Computed values

| formula | system | method | remark | result |
|---|---|---|---|---|
| ZnF₂ (110) | ligand transfer F* + AlCl(CH3)2 → Cl* + AlF(CH3)2, which hands Cl to a top Zn atom (originally bonded to 5 F), A = 1.65 nm² per surface cell | HSE06-D3(BJ)//r²SCAN+rVV10 | not checked against measurements | adsorption energy before reaction (negative if bound) -1.97 eV; reaction energy (from the separated reactants to the adsorbed products, before desorption) -1.59 eV; reaction energy (from the separated reactants to the separated products, in the surface's lowest form found) -0.45 eV |
| elementary step *SiCl₄ → *SiCl₃ + *Cl on tetragonal-phase MoSi₂(110) with mixed Mo/Si termination | - | rev-vdW-DF2 | this method missed its lab check; the barrier may be too low, as DFT didn't follow the whole path | activation barrier from the adsorbed reactant 0.29 eV; energy of the transition state relative to the gas-phase reactant -1.53 eV |